formula	space group	system	functional	remark	result
Hg2NbF6	P-31m	(10-10) surface, 4.3 Å film	DFT-HSE06	doubtful: it includes the strain energy of another functional's geometry	surface energy 0.2 J m-2
Ba3SeO6	R-3	substitutional Sr on the Ba site (SrBa) (6-fold site), on 1 of 9 sublattice sites	SevenNet-0+D3(BJ) (machine-learned potential)	-	substitution energy -0.8 eV
ZnSr4	I4/mmm	neutral O interstitial (O_{i}), 25-atom cell, Zn-rich growth conditions	DFT-r2SCAN	-	formation energy E_f -5.5 eV
Zr4N3	P-1	-	DFT-r2SCAN	-	length of lattice vector a 3.262 Å; lattice constant b 5.613 Å; c 5.635 Å